Calculations on Ag5H4F [R-3m] with PET-MAD-S 1.6 (machine-learned potential) yield a volume of 11 Å³ per atom. With HSE12s, we obtain for IrCu2Al [F-43m] a bulk modulus of 181 GPa.